Calculated properties

crystal	space group	functional	E_surf [J m-2]
Y₄N₃(0001)	#166	r²SCAN+rVV10	1.4
Mg₃Pd(101̄2)	#194	r²SCAN	0.9